{"formula": "aqueous conversion of [La(C2H4NO2)(H2O)8]²⁺ (tricapped trigonal prismatic, singlet, ligand bound by 1 carboxyl O) to [La(C2H4NO2)(H2O)6]²⁺ (dodecahedral, singlet, ligand bound by 1 amine N and 1 carboxyl O)", "case": "balanced by liquid water; ligand, in any protonation state: glycinate", "xc": "LC-ωPBE-D3(BJ)/SMD//B3LYP-D4 with no outer waters", "remark": "not checked against measurements", "standard Gibbs energy change at 25 °C [kJ/mol]": -19.4}
{"formula": "amorphous multicomponent oxide with In, Ga and Zn cations in a mole ratio of 4:2:3", "case": "O atom (bonded to 2 In, 1 Ga and 1 Zn; 3.26 Å from the defect) at an O vacancy (charge 0; the missing O was bonded to 3 In and 1 Zn; nearest metals Zn at 1.8 Å, In at 2.1 Å, In at 2.6 Å, In at 2.7 Å and Ga at 3.1 Å)", "xc": "LAK on r2SCAN geometries", "remark": "such values missed their lab check; a learned potential made the glass", "quadrupole coupling C_Q of ¹⁷O [MHz]": -2.78}